First-principles data

Within RPBE//rev-vdW-DF2, H2 on C2H5-precovered Ru(0001) (5.9 C2H5/nm²) (surface cell area 1.02 nm²) (remark: the same calculation in rev-vdW-DF2 missed its lab check on clean surfaces; a stray imaginary mode, so a lower structure may lie near; an adsorbed state may be short-lived) is found to have an adsorption energy (negative values indicate binding) of 0.04 eV. Within LDA on r2SCAN+rVV10 geometries, a tetragonal P4mm BaTiO3(001) slab between two Ru-terminated RuAl(001) contacts held at the same potential (16 cation planes thick, ending in TiO2 below and BaO above, CsCl-type RuAl strained to fit the film, abrupt single-domain model, polarized away from the top interface) (remark: the same calculation in HSE06 missed its lab check; the electrode is strained by up to 5.9%; carriers spilled into the film in r2SCAN+rVV10, so barriers and fields reflect a pinned band edge, not the interface) is found to have a Φ_n (P pointing away from the interface) of -0.13 eV, a φ_Bn at the interface where P points from the film into the electrode of -0.10 eV, a Φ_p (P pointing away from the interface) of 1.91 eV and a p-type Schottky barrier with polarisation pointing towards the interface of 1.87 eV. Within r2SCAN+rVV10, ZrO2 in the polar orthorhombic Pca2_1 phase (coherently strained (001) film, -3% biaxial, single ferroelectric domain, 1-axis long, 3-axis parallel to the fluorite-referenced polarization) (remark: functionals disagree widely) is found to have an e33 (clamped-ion) of 0.71 C/m² and a piezoelectric tensor component e33, internal-displacement contribution of -1.31 C/m². An In atom (bonded to 6 O; 2.61 Å from the defect) at an O vacancy holding two H (charge +2; as one H on metal and a hydroxyl; the missing O was bonded to 1 In, 1 Ga and 2 Zn; nearest metals Zn at 1.7 Å, Ga at 2.0 Å, Zn at 2.1 Å, In at 3.0 Å and Ga at 3.4 Å) in amorphous mixed oxide of indium, gallium and zinc in the atomic proportions 3:1:2 was studied in HSE06 on r2SCAN geometries (remark: such values missed their lab check, which had only other elements; a learned potential made the glass; includes a lasting rearrangement of the glass), where its ¹¹⁵In nuclear quadrupole coupling constant (C_Q) equals 303 MHz. An O atom (bonded to 3 Ga; 3.25 Å from the defect) at interstitial H (charge +1; as a hydroxyl; nearest metals Ga at 2.4 Å, Ga at 2.6 Å, Ga at 2.6 Å, Ga at 2.8 Å and Ga at 3.4 Å) in amorphous gallium zinc oxide with an atomic Ga:Zn ratio of 5:1 was studied in HSE06 on r2SCAN geometries (remark: such values missed their lab check; a learned potential made the glass; includes a lasting rearrangement of the glass), where its NQCC C_Q for ¹⁷O equals 4.49 MHz. Within HSE06 on r2SCAN geometries, an O atom (bonded to 2 Ga and 1 Zn; 3.38 Å from the defect) at interstitial H (charge +1; as a hydroxyl; nearest metals Ga at 2.4 Å, In at 2.6 Å, Ga at 2.8 Å, Ga at 2.9 Å and Zn at 3.0 Å) in amorphous InGaZnO4 (remark: such values missed their lab check; a learned potential made the glass; includes a lasting rearrangement of the glass) is found to have a NQCC C_Q for ¹⁷O of 5.96 MHz. Within r2SCAN, O vacancy with added F near the amorphous HfO2/amorphous In3GaZn2O8 interface (z = 0.1 Å into amorphous HfO2, with z = 0 at interface 1) (remark: one site in one model; a lower structure may be missing; not checked against measurements) is found to have a reaction energy of passivation with F2 as the atomic reservoir, E_F at midgap of amorphous In3GaZn2O8 (negative if exothermic) of -3.13 eV and a DFT reaction energy of HF passivation with 1/2 H2 by-product, E_F at mid-gap in amorphous In3GaZn2O8 (negative values exothermic) of -0.32 eV. Within r2SCAN + Landauer transport, the bcc V(110) / bcc Mo(110) junction (lowest layer listed first, strain within 2.8%, close-packed rows parallel) (remark: this method missed its lab check; an idealized interface) is found to have a specific resistance of 0.573 fΩ m², a mean electron reflectance for upward incidence from the lower V of 59.0 %, a mean reflection coefficient for electrons arriving from the top Mo layer of 34.3 % and an area-normalized Landauer conductance of 0.8150 ×10¹⁵ S/m². [Fe(C2H6O2)(H2O)4]³⁺ in aqueous solution (octahedral, sextet, ligand bound by 2 alcohol OH, protonated at coordinated alcohol O ×2; ligand, in any protonation state: ethylene glycol) was studied in B3LYP-D4/C-PCM with no outer waters, where its highest normal-mode frequency (harmonic) equals 3792 cm-1. Within PBEsol, a kink on the close-packed B-type step (triangular microfacet) on the (111) surface of copper (Fm-3m) (unreconstructed kinked (13 15 7) surface with 7.3 Å terraces and a kink every 8.8 Å, mean over Cu sites with CN = 11 (r_cut = 3.03 Å)) is found to have an outward displacement from the bulk position normal to the vicinal surface of 0.03 angstrom, an average relative bond-length change Δd/d_bulk of -0.3 % and a centroid of the occupied d-projected DOS with respect to E_F of -2.82 eV. the reaction iPr-amd* → CH3CH(CH3)NC(CH3)NC(CH3)CH3* + H* on Al/Ni-terminated NiAl(110) (iPr-amd: N,N'-diisopropylacetamidinate) was studied in harmonic transition-state theory on r2SCAN+rVV10//rev-vdW-DF2 (remark: the same calculation in rev-vdW-DF2 missed its lab check on barriers), where its base-10 logarithm of the forward reaction rate constant in s⁻¹ at 200 °C equals 1.5, its base-10 logarithm of the forward reaction rate constant in s⁻¹ at 300 °C equals 3.3, its base-10 logarithm of the forward reaction rate constant in s⁻¹ at 400 °C equals 4.6 and its log10 of the backward rate constant in site⁻¹ s⁻¹ at 300 °C and unit coverages equals 5.6. Within ωB97M-V//ωB97X-D3(BJ), gaseous AuMe3 (name: trimethylgold) (remark: not checked against measurements) is found to have an IE_v of 8.63 eV, an ionization energy (adiabatic) of 8.17 eV, a vertical electron affinity of 0.91 eV, an adiabatic electron affinity of 1.26 eV and an E(neutral) − E(anion) at the anion's equilibrium geometry of 1.59 eV. Within transition-state theory on r2SCAN+rVV10, the reaction N-H* + MoO2Cl2 → N-MoO2Cl* + HCl (first ligand exchange) on aminated monoclinic HfO2(001), with 3.8 bridging NH2 and 3.8 bridging OH per nm² (1.06 nm² cell) (remark: this method missed its lab check on barriers; a higher saddle may lie on the way; a lower path may exist; the products lie above the transition state) is found to have a log k (base 10, s⁻¹) referenced to the adsorbed state, T = 100 °C of -6.7, a log k (base 10, s⁻¹) referenced to the adsorbed state, T = 200 °C of -2.4, a log k (base 10, s⁻¹) referenced to the adsorbed state, T = 300 °C of 0.4 and a log k (base 10, s⁻¹) referenced to the adsorbed state, T = 400 °C of 2.4. The reaction LaCl3(PMe3)2* + 3 H* (on O) → La vacancy holding 3 H + LaCl3(PMe3)2(g) at a top La atom (originally bonded to 6 O) on clean (0001) face of hexagonal-phase La2O3 (1.20 nm² surface cell) was studied in HSE06-D3(BJ)//r2SCAN+rVV10 (remark: not checked against measurements; a state may be metastable; the last uptake includes an O atom's return to its site), where its desorption energy of the volatile etch product equals 4.78 eV. The reaction O-H* + MoO2(acac)2 → O-MoO(OH)(acac)2* (MoO2(acac)2 = bis(acetylacetonato)dioxomolybdenum) on a-Ta2O5 (4.7 OH/nm²) (1.27 nm² supercell) was studied in r2SCAN+rVV10 (remark: this method missed its lab check on barriers; one patch of a glass that a learned potential made; the slab has a lower form), where its reaction barrier from the adsorbed state equals 1.02 eV and its transition-state energy relative to the separated reactants equals -0.92 eV. Within transition-state theory on optB88-vdW//r2SCAN+rVV10, RuO4 adsorbed on Mo(110)-(2×1)-O (0.5 ML, threefold hollow sites) (1.12 nm² periodic slab, gas held at 10 Pa) (remark: not checked against measurements; includes a rearrangement of the surface; the adsorbed molecule has a nearly broken bond) is found to have a common logarithm of the fraction of sites occupied by the intact molecule at equilibrium at 250 °C, disregarding reactions of 0.0. Within r2SCAN on r2SCAN+rVV10 geometries, a C atom (bonded to 3 H and O) of intact adsorbed MeOH on bare W(110) (coverage 0.88 per nm²) is found to have an atoms-in-molecules (AIM) charge on C in the ground state of 0.42 e, a Bader atomic charge q(C) in the core-hole final state, hole charge counted of -0.66 e and a number of electrons gained by the adsorbate on core-hole formation from Bader analysis, which overestimates the charge transfer of 0.45. Within ωB97X-D3(BJ), the reactant-side complex (gas-phase ligand exchange, Ta(CH3)3Cl2 + SiH2Cl2 → Ta(CH3)2Cl3 + SiH2ClCH3) (singlet spin state) is found to have an entropy relative to the separated reactants at 298 K and 1 bar of -144.9 J/(mol K) and a Hirshfeld group charge Q of the atoms originating from the first reactant of -0.01 e. An O atom (bonded to 1 In and 2 Ga; 3.80 Å from the defect) at interstitial H (charge -1; as H on metal; nearest metals Zn at 1.6 Å, Ga at 2.2 Å, Zn at 2.7 Å, Ga at 2.9 Å and In at 3.0 Å) in amorphous mixed oxide of indium, gallium and zinc in the atomic proportions 1:3:2 was studied in r2SCAN (remark: such values missed their lab check; a learned potential made the glass; usually not the lowest form at this charge), where its NQCC C_Q for ¹⁷O equals 4.96 MHz and its EFG asymmetry parameter η equals 0.58. Within HSE06, Lu3Cu3Ga8 (Immm) (r2SCAN structure, axes a < b < c) is found to have a ballistic-limit conductance per cross-sectional area, current crossing the (111) plane of 0.292 ×10¹⁵ S/m². Within LDA, wurtzite GaN containing 33.3 at.% lutetium relative to total cations ((0001) film, equibiaxial strain 0%, one SQS realization (Ga32Lu16N48), single polarization domain) (remark: not checked against measurements) is found to have a stiffness tensor element c11 of 264 GPa, a stiffness tensor element c12 of 138 GPa, a stiffness tensor element c13 of 126 GPa, a stiffness tensor element c33 of 226 GPa and a stiffness tensor element c44 of 69 GPa. Within r2SCAN+rVV10, an inhibitor layer of acetylacetone (enol) (bound by Hacac + OH* → C5H7O2* + H2O) on Cu2O(100) with bridging OH at an areal density of 5.6/nm², standing in for copper's native oxide (1.43 nm² supercell) (remark: this method missed its lab check on layers' densities and losses) is found to have a saturation coverage, until sites run out or further molecules gain over 0.5 eV less than the first of 2.8 molecules per nm². Within PBE0-D3(BJ)//ωB97X-D3(BJ), gaseous SiMe(OH) (name: hydroxo(methyl)silicon) (remark: not checked against measurements; more diffuse functions might bind the anion more; the ion is at best metastable) is found to have an adiabatic electron affinity of 0.15 eV and an E(neutral) − E(anion) at the anion's equilibrium geometry of 0.25 eV. the gas-phase dissociative electron attachment e⁻ + PdCpF → PdCp + F⁻ was studied in r2SCAN-D4//ωB97X-D3(BJ) (remark: not checked against measurements; a ground state's spin is unsure; a structure keeps a stray imaginary mode), where its thermodynamic threshold energy at 0 K equals 0.86 eV. F on O's site in MgO (Fm-3m) (charge +1, no free-carrier scattering, 1e20 defects/cm³) was studied in r2SCAN + T-matrix and Boltzmann transport (remark: this method missed its lab check on dopants that give free carriers; the defect's scattering is probably a little low), where its average defect scattering rate of 2 THz phonons from the force-constant difference alone equals 0.26 ns⁻¹, its average defect scattering rate of 3 THz phonons from the force-constant difference alone equals 1.3 ns⁻¹, its average defect scattering rate of 4 THz phonons from the force-constant difference alone equals 3.4 ns⁻¹, its average defect scattering rate of 6 THz phonons from the force-constant difference alone equals 11 ns⁻¹, its average defect scattering rate of 8 THz phonons from the force-constant difference alone equals 53 ns⁻¹ and its average defect scattering rate of 12 THz phonons from the force-constant difference alone equals 94 ns⁻¹. Within r2SCAN + SOC + Boltzmann transport with a constant relaxation time, CaPdIn intermetallic (Pnma) (relaxed using the r2SCAN functional, b the shortest axis and c the longest) (remark: the same calculation in r2SCAN missed its lab check on Hall coefficients for a constant mean free path; a component's sign depends on the scattering that is assumed; so anisotropic that a polycrystal's value can lie far from the mean) is found to have an ordinary Hall coefficient for B ∥ a and ω_cτ ≪ 1 at 295 K (R_H < 0 for electrons) of 4.96 ×10⁻¹⁰ m³/C, an ordinary R_H (B ∥ b, B → 0, 295 K) of 1.17 ×10⁻¹⁰ m³/C, an initial slope dρ_H/dB of the ordinary Hall resistivity at 295 K for B ∥ c (negative if electron-like) of 1.65 ×10⁻¹⁰ m³/C and an ordinary Hall coefficient R_0 in the weak-field limit at 295 K, averaged over directions (negative for electron-like carriers) of 2.59 ×10⁻¹⁰ m³/C. substitutional B at the Si site 2.1 Å below the Ru/Si-terminated CsCl-type RuSi(110) surface was studied in r2SCAN+rVV10 on rescaled rev-vdW-DF2 geometries (remark: the same calculation in rev-vdW-DF2 missed its lab check on pure metals), where its reaction energy of B-for-Si substitution by BH3 gas, with 3/2 H2(g) and solid Si as by-products equals 0.75 eV and its solute segregation energy (zero at the corresponding site 4.2 Å deep, negative where this site is more stable) equals 0.01 eV. The H_{i} defect in beta-silicon nitride (P63/m) (spin-polarized, total moment 1 μB at charge state 0 and 0 μB at charge state -1, not the lowest-energy structure but a metastable one at charge state 0) was studied in HISS (remark: one charge is never the lowest (negative U); such barriers missed their lab check, and real ones can be far lower), where its electron capture barrier E_b (classical, CCD, initial charge state q = 0) equals 0.84 eV, its Marcus activation energy for electron capture by the defect in charge state 0 equals 0.78 eV and its Marcus barrier height for hole trapping at the defect with charge -1 equals 0.04 eV. Within harmonic transition-state theory on optB88-vdW//rev-vdW-DF2, Al(CH3)2Cl* → Al(CH3)2* + Cl* on the Al-terminated Al3Ta(110) surface (remark: the same calculation in rev-vdW-DF2 missed its lab check on barriers; the saddle is mainly another motion than the bond's breaking) is found to have a base-10 logarithm of the forward reaction rate constant in s⁻¹ at 200 °C of 6.8, a base-10 logarithm of the forward reaction rate constant in s⁻¹ at 300 °C of 7.9, a base-10 logarithm of the forward reaction rate constant in s⁻¹ at 400 °C of 8.7, a log10 of the backward rate constant in site⁻¹ s⁻¹ at 300 °C and unit coverages of 10.6 and a log10 γ at 300 °C, γ = reaction probability per gas-surface collision of 0.0. Within rev-vdW-DF2//PBE0-D3(BJ), the gas-phase reaction Al(CH3CH(CH2)CH3)Br2 → Al(CH3CH(CH2)CH3)Br + Br (remark: not checked against measurements) is found to have a reaction enthalpy Δ_rH at T = 298 K of 404.0 kJ/mol. the decomposition of chemisorbed or physisorbed CH2CCHCCH to surface-bound CH2CCHCC and H on Al/Rh-terminated RhAl(110) was studied in rev-vdW-DF2 (remark: this method missed its lab check), where its activation energy from the adsorbed reactant equals 1.17 eV and its apparent activation energy relative to the gas-phase reactant equals -2.14 eV. Within HSE06, the (Ti_{Ga}–C_{O}) defect complex in β-gallium oxide (charge-state-specific ground-state geometry) (remark: the pair may not be bound; not checked against measurements) is found to have a relaxation volume in charge state +3 with the Fermi level at the valence band maximum of 8.4 Å3, a defect relaxation volume in charge state +3 at E_F = E_CBM of 30.7 Å3, a rate of change of the formation energy with equibiaxial tensile strain in (001), charge +3, Fermi level at the top of the valence band of -53 meV/% and a strain derivative of the defect formation energy under uniaxial tension along [100], charge state +3, Fermi level at the VBM of 54 meV/%.